DFT results

Task: estimate the r2SCAN meta-GGA result for a Cl dopant on a Br site (Cl_Br) (next to 3 Mn) in a sheet of PbMn2Br6 (sublattice concentration 1/18).
Answer: electron affinity 3.69 eV

Task: estimate the r2SCAN+D3(BJ) result for the (110) facet of Sr2Ta2O7 (C2/m, monoclinic) (11.2 Å thick film).
Answer: surface energy 0.73 J/m²

Q: What does HISS give for a (11-20) film of RuAgCu2 (about 8 Å thick, with Mg for the outermost Ag)?
A: The calculated band gap is 0.00 eV.

Q: What does optB88-vdW give for a neutral vacancy on the Ga sublattice (V_Ga) in AgCu2GaS4 (Pmn21, orthorhombic) (32-atom host supercell)?
A: The density of states within about 0.4 eV of the Fermi level is 0.662 states/eV per atom.

Q: What does HSE12s give for the (010) facet of BaLaCuS3 (P21/m, monoclinic) (6.1 Å thick film)?
A: The electron affinity is 2.67 eV.

Task: estimate the r2SCAN meta-GGA result for a Li dopant on a Nb site (Li_Nb) in A15 Nb3Te (with 4.17% lithium).
Answer: lattice constant a 5.264 Å, mean distance from the doped site to its 14 nearest neighbours 3.057 Å and change in volume per atom -0.356 %

Task: estimate the r2SCAN+SOC result for Hf3GeCN (P-3m1, trigonal).
Answer: density of states within about 0.4 eV of the Fermi level 0.297 states/eV per atom

Q: What does r2SCAN meta-GGA give for La3AlGa4SnO14 (P3, trigonal)?
A: The hole mass (harmonic mean over directions) is 3.625 m_e and the energy of mixing from La3Ga5SnO14 and La3Al5SnO14 in the P321 structure is -1.061 meV/atom.